Calculated properties

## a free-standing (100) film of 6 cation layers cut from polar orthorhombic (Pca21) HfO2, polar axis c, 1×2 cell, bare, doped with 1 Ca for Hf and 1 O vacancy per 51 Å² cell, dopants in the second cation layer
LDA on r²SCAN+rVV10 geometries results
remark: the same calculation in r2SCAN+rVV10 missed its lab check; includes a move of the O vacancy to the surface; the doped film is only metastable with the dopants in the middle; includes a rearrangement of a face with the dopants in the middle
Ca segregation energy relative to the film centre, negative when favourable: -0.838 eV per Ca